Calculated properties

Hf2N (dihafnium nitride) [Pnnm], (010) facet, film thickness 5.4 Å by r2SCAN -> average distance from each atom to its closest neighbor 2.165 Å, slab thickness d between the centres of the outermost atoms 4.168 Å, shortest nearest-neighbor distance 2.091 Å
Sc3As2 [Pnma], V(As)^{0} defect (7-fold site), 40-atom simulation cell by r2SCAN -> DOS within ~0.4 eV of EF 0.773 states/eV per atom
Li2CuSn2 [I41/amd], (101) facet, film thickness 8.6 Å by PBEsol -> surface energy γ 0.80 J m⁻²
Hg2Zn3Se5 [Imm2], (100) facet, film thickness 6.2 Å by SevenNet-0 (machine-learned potential) -> surface energy γ 0.24 J m⁻²
Mg2PtSn [P63/mmc], (0001) facet, film thickness 8.4 Å by HSE06 -> work function φ 2.65 eV
Zn2SnGeP4 [I-4], Cu(Zn) defect (site 2 of 2), 25% Cu substitution by r2SCAN -> cell length a 5.511 Å, lattice constant c 10.98 Å, average of the 4 shortest interatomic distances from the doping site 2.288 Å, ΔV/V (per-atom volumes) -1.831 %
Co2Hf3Ge4 [C2/m] by PET-OMat-S (machine-learned potential) -> cell volume per atom 16.3 Å^3/atom
CaYAgS3 [C2/m], Bi(S) defect (next to 4 Ag and 2 Y), 1 in every 18 substituted by LDA (remark: doubtful: it includes the strain energy of another functional's geometry) -> ΔE_sub 2.90 eV
Hf3Si2 [P4/mbm], (101) facet, film thickness 8.0 Å by GAM -> work function φ 3.67 eV
La6SbBi5 [C2/m], (010) facet, film thickness 20.8 Å by PET-OMat-S (machine-learned potential) -> surface energy γ 0.80 J m⁻²
MgHfNiZn [F-43m], (110) surface, 4.4 Å film by vdW-DF-cx (remark: doubtful: it includes the strain energy of another functional's geometry) -> surface energy γ 1.80 J m⁻²
TaNb8 [I4/mmm], N(i)^{0} defect, 27-atom simulation cell by r2SCAN (remark: doubtful) -> DOS within ~0.4 eV of EF 1.134 states/eV per atom
NbMo2Pt [Ama2], (110) surface, 8.2 Å film by r2SCAN -> surface energy γ 2.66 J m⁻²
ZnCN2 (zinc carbodiimide) [I-42d], (110) facet, film thickness 12.4 Å by HISS -> ionization potential (IP) 7.39 eV
Sc2HfIr2 [P-3m1], (11-20) facet, film thickness 8.9 Å by HSE06 -> computed band gap 0.00 eV
Ca4Rh4SnSi2GeN4 [Pm] by PET-OMAD-S (machine-learned potential) -> polycrystalline transverse sound velocity 2.724 km/s, ΘD (elastic) 358.7 K